Q: What does PBEsol give for Cs2TeCl4Br2 (I4/mmm)?
A: The V/N is 33.0 Å3/atom.

Task: estimate the PBEsol result for YScAlIn$_{3}$Te$_{6}$ (P1).
Answer: V/N 29.9 Å3/atom